{"formula": "WRhPt", "sg": "I4mm, tetragonal", "xc": "PET-OMAD-S (machine-learned potential)", "ΔH_f [eV per atom]": -0.2}
{"formula": "BaSrPbF6", "sg": "Imm2", "xc": "DFT-r2SCAN", "ΔH_f [eV per atom]": -3.7}
{"formula": "NiN2S2", "sg": "C2/m, monoclinic", "xc": "DFT (LDA)", "remark": "doubtful: it relaxed to a cell whose proportions differ from the given one's by over 8%", "ΔH_f [eV per atom]": -0.3}
{"formula": "TaNb2Ge6", "sg": "C222, orthorhombic", "xc": "DFT-HSE06", "ΔH_f [eV per atom]": -0.4}
{"formula": "GaAsO4", "sg": "C2221, orthorhombic", "experimental value": "GaAsO4 (P3121): formation enthalpy = -240.6 kcal/mol (298 K)", "xc": "DFT-HSE06", "ΔH_f [eV per atom]": -1.6}
{"formula": "Zr2TiRuN4", "sg": "P21/m, monoclinic", "xc": "DFT-PBEsol", "ΔH_f [eV per atom]": -1.3}
{"formula": "MgZn7SSe7", "sg": "Cm, monoclinic", "xc": "DFT-HSE06", "ΔH_f [eV per atom]": -0.9}
{"formula": "Li2AgAsSeS3", "sg": "Cm, monoclinic", "xc": "PET-MAD-S 1.6 (machine-learned potential)", "ΔH_f [eV per atom]": -0.7}